{"formula": "C2CrMoTaV", "sg": "#99", "xc": "MS-PBEl", "density of states within about 0.2 eV of the Fermi level [states/eV per atom]": 0.506}
{"formula": "AlMoZn2", "sg": "#123", "xc": "HISS", "density of states within about 0.2 eV of the Fermi level [states/eV per atom]": 0.328, "mean Fermi velocity [10⁵ m/s]": 6.060}
{"formula": "Ti3TaCN3", "sg": "P4/mmm", "xc": "WC", "density of states within about 0.2 eV of the Fermi level [states/eV per atom]": 0.385}
{"formula": "Ga2NSc6", "sg": "#225", "xc": "HSE06", "density of states within about 0.2 eV of the Fermi level [states/eV per atom]": 0.707}